{"compound": "CdSe2Te2Zn3", "space_group": "R3m, No. 160", "method": "r2SCAN meta-GGA", "crystal density [g cm⁻³]": 5.522, "mean nearest-neighbor separation [angstrom]": 2.553, "cell length a [angstrom]": 4.232, "cell length c [angstrom]": 41.98, "mean bond length between the Cd site and its 4 nearest neighbours [angstrom]": 2.723}